| Formula | Space group | Theory | Remark | Result |
|---|---|---|---|---|
| LiO₆ScSi₂ clinopyroxene | C2/c, No. 15 | an optimally tuned hybrid (PBE-based) | - | theoretical lowest direct band gap minus fundamental band gap from the optimally tuned hybrid 0.13 eV; optimally tuned αSR 35.4 %; WF spread Ω for the orbital used to tune the hybrid 0.90 Å² |
| SrCd2As2 | P-3m1 | an optimally tuned hybrid (PBE-based, with a spin-orbit correction) | - | theoretical lowest direct band gap minus fundamental band gap from the optimally tuned hybrid 0.00 eV |
| Ag₂BaO₂ | I4₁/amd, No. 141 | an optimally tuned hybrid (PBE-based, with a spin-orbit correction) | - | theoretical lowest direct band gap minus fundamental band gap from the optimally tuned hybrid 0.00 eV |
| Ba₂ClN | R3̄m, No. 166 | an optimally tuned hybrid (PBE-based, with a spin-orbit correction) | - | theoretical lowest direct band gap minus fundamental band gap from the optimally tuned hybrid 0.00 eV |
| CaGeO₅Sn | C2/c, No. 15 | an optimally tuned hybrid (PBE-based, with a spin-orbit correction) | - | theoretical lowest direct band gap minus fundamental band gap from the optimally tuned hybrid 0.02 eV |
| BiO₂Rb | C2/c, No. 15 | an optimally tuned hybrid (PBE-based, with a spin-orbit correction) | - | theoretical lowest direct band gap minus fundamental band gap from the optimally tuned hybrid 0.00 eV |
| O₅STi | P2₁2₁2₁, No. 19 | an optimally tuned hybrid (PBE-based) | - | theoretical lowest direct band gap minus fundamental band gap from the optimally tuned hybrid 0.02 eV; optimally tuned αSR 20.4 %; WF spread Ω for the orbital used to tune the hybrid 1.15 Å² |
| Ga₄K₂O₇ | P2₁/c, No. 14 | an optimally tuned hybrid (PBE-based, with a spin-orbit correction) | - | theoretical lowest direct band gap minus fundamental band gap from the optimally tuned hybrid 0.00 eV |
| Al₂SSe | P3m1, No. 156 | an optimally tuned hybrid (PBE-based, with a spin-orbit correction) | - | theoretical lowest direct band gap minus fundamental band gap from the optimally tuned hybrid 0.10 eV |
| As₆Ba₄Cd₃Li₂ | Cmcm, No. 63 | an optimally tuned hybrid (PBE-based, with a spin-orbit correction) | - | theoretical lowest direct band gap minus fundamental band gap from the optimally tuned hybrid 0.05 eV |
| Al2Mo3O12 | Pbcn | an optimally tuned hybrid (PBE-based, with a spin-orbit correction) | - | theoretical lowest direct band gap minus fundamental band gap from the optimally tuned hybrid 0.05 eV |
| Ag₂MgSe₄Sn | I4̄, No. 82 | an optimally tuned hybrid (PBE-based, with a spin-orbit correction) | - | theoretical lowest direct band gap minus fundamental band gap from the optimally tuned hybrid 0.00 eV |
| Br₂Li₄O | I4/mmm, No. 139 | an optimally tuned hybrid (PBE-based, with a spin-orbit correction) | - | theoretical lowest direct band gap minus fundamental band gap from the optimally tuned hybrid 0.05 eV |
| Y3ScO6 | R-3 | an optimally tuned hybrid (PBE-based, with a spin-orbit correction) | - | theoretical lowest direct band gap minus fundamental band gap from the optimally tuned hybrid 0.00 eV |
| ZnIn2SnO6 | Ibca | an optimally tuned hybrid (PBE-based, with a spin-orbit correction) | - | theoretical lowest direct band gap minus fundamental band gap from the optimally tuned hybrid 0.00 eV |
| GaInS₃ | Cmc2₁, No. 36 | an optimally tuned hybrid (PBE-based, with a spin-orbit correction) | - | theoretical lowest direct band gap minus fundamental band gap from the optimally tuned hybrid 0.15 eV |
| La₂O₇Pt₂ | Fd3̄m, No. 227 | an optimally tuned hybrid (PBE-based, with a spin-orbit correction) | - | theoretical lowest direct band gap minus fundamental band gap from the optimally tuned hybrid 0.17 eV |
| beta-Zn2V2O7 | C2/m | an optimally tuned hybrid (PBE-based, with a spin-orbit correction) | - | theoretical lowest direct band gap minus fundamental band gap from the optimally tuned hybrid 0.23 eV |
| AlCdSbTe | Pmn2₁, No. 31 | an optimally tuned hybrid (PBE-based, with a spin-orbit correction) | - | theoretical lowest direct band gap minus fundamental band gap from the optimally tuned hybrid 0.00 eV |
| Al₂SSi | I4̄2d, No. 122 | an optimally tuned hybrid (PBE-based) | - | theoretical lowest direct band gap minus fundamental band gap from the optimally tuned hybrid 0.40 eV; optimally tuned αSR 23.4 %; WF spread Ω for the orbital used to tune the hybrid 7.99 Å² |
| Se₃TeZn₄ | R3m, No. 160 | an optimally tuned hybrid (PBE-based, with a spin-orbit correction) | - | theoretical lowest direct band gap minus fundamental band gap from the optimally tuned hybrid 0.00 eV |
| wurtzite MgTe | - | an optimally tuned hybrid (PBE-based, with a spin-orbit correction) | - | theoretical lowest direct band gap minus fundamental band gap from the optimally tuned hybrid 0.00 eV |
| BaO₁₀Sc₂Si₃ | P2₁/m, No. 11 | an optimally tuned hybrid (PBE-based, with a spin-orbit correction) | - | theoretical lowest direct band gap minus fundamental band gap from the optimally tuned hybrid 0.00 eV |
| CaGa₄O₇ | C2/c, No. 15 | an optimally tuned hybrid (PBE-based, with a spin-orbit correction) | - | theoretical lowest direct band gap minus fundamental band gap from the optimally tuned hybrid 0.00 eV |
| ε-O₅PV | Cc, No. 9 | an optimally tuned hybrid (PBE-based) | - | theoretical lowest direct band gap minus fundamental band gap from the optimally tuned hybrid 0.03 eV; optimally tuned αSR 30.0 %; WF spread Ω for the orbital used to tune the hybrid 0.93 Å² |
| PSbSnZn | Cc, No. 9 | an optimally tuned hybrid (PBE-based, with a spin-orbit correction) | - | theoretical lowest direct band gap minus fundamental band gap from the optimally tuned hybrid 0.00 eV |
| K₃PS₄ | Pnma, No. 62 | an optimally tuned hybrid (PBE-based) | - | theoretical lowest direct band gap minus fundamental band gap from the optimally tuned hybrid 0.00 eV; optimally tuned αSR 37.1 %; WF spread Ω for the orbital used to tune the hybrid 3.14 Å² |
| BrErMoO₄ | P1̄, No. 2 | an optimally tuned hybrid (PBE-based) | 4f levels left out | theoretical lowest direct band gap minus fundamental band gap from the optimally tuned hybrid 0.30 eV; optimally tuned αSR 49.2 %; WF spread Ω for the orbital used to tune the hybrid 1.76 Å² |
| hexagonal BMg₃N₃ | - | an optimally tuned hybrid (PBE-based) | - | theoretical lowest direct band gap minus fundamental band gap from the optimally tuned hybrid 0.00 eV; optimally tuned αSR 28.1 %; WF spread Ω for the orbital used to tune the hybrid 1.44 Å² |
| SeSi | Cmc2₁, No. 36 | an optimally tuned hybrid (PBE-based, with a spin-orbit correction) | - | theoretical lowest direct band gap minus fundamental band gap from the optimally tuned hybrid 0.10 eV |
| CuN₂Nb | R3̄m, No. 166 | an optimally tuned hybrid (PBE-based, with a spin-orbit correction) | - | theoretical lowest direct band gap minus fundamental band gap from the optimally tuned hybrid 0.34 eV |
| beta-Ge₃N₄ | P6₃/m, No. 176 | an optimally tuned hybrid (PBE-based, with a spin-orbit correction) | - | theoretical lowest direct band gap minus fundamental band gap from the optimally tuned hybrid 0.00 eV |